Computed values

crystal & space group & functional & relative energy (rocksalt phase = 0) [meV per atom] \\
\hline
MgO (magnesium oxide) & No. 223 & PET-MAD-S 1.6+D3(BJ) (machine-learned potential) & 257.9 \\
orthorhombic germanium monosulfide & No. 62 & optB88-vdW & -53.45 \\